First-principles data

BLYP gives Mn2P (space group I4/mcm) an energy of formation of -0.05 eV/atom.

AM05 gives Rb4Br3I (space group Cmmm) an energy of formation of -1.90 eV/atom.

DFT-r2SCAN gives Hf2ZrNbN4 (space group Pmmm) an energy of formation of -1.79 eV/atom.

DFT-PBEsol predicts that TiPdCu (space group I4mm) has an energy of formation of -0.45 eV/atom.

DFT-r2SCAN predicts that MgPb2SnSe4 (space group C2/m) has an energy of formation of -0.78 eV/atom.

PET-OMAD-S (machine-learned potential) gives ZrTiCu (space group Imma) an energy of formation of -0.06 eV/atom.

PET-OMat-S (machine-learned potential) predicts that ZrNiCuAl (space group P-6m2) has an energy of formation of -0.50 eV/atom.

r²SCAN+rVV10 predicts that CaHfN2 (space group I41/amd) has an energy of formation of -1.78 eV/atom.

rSCAN gives La2Si3 (space group Imm2) an energy of formation of -0.71 eV/atom.

DFT-r2SCAN predicts that Al3BN4 (space group R3m) has an energy of formation of -1.29 eV/atom.

MS0 gives Pt2NiRu5 (space group I4/mmm) (remark: doubtful: it includes the strain energy of another functional's geometry) an energy of formation of 0.11 eV/atom.

rSCAN predicts that GaAlAsSb (space group Pmc21) (remark: doubtful: it includes the strain energy of another functional's geometry) has an energy of formation of -0.37 eV/atom.

HSE06+D3(BJ) predicts that WRe2S2Se4 (space group Cm) has an energy of formation of -0.50 eV/atom.

PET-OMat-S (machine-learned potential) gives V2Ir3 (space group I4/mmm) an energy of formation of -0.27 eV/atom.

rVV10 gives InAlS2 (space group Cm) an energy of formation of -0.96 eV/atom.

DFT (LDA) predicts that Zr3NbPd2 (space group P4/mmm) (remark: doubtful: it includes the strain energy of another functional's geometry) has an energy of formation of -0.43 eV/atom.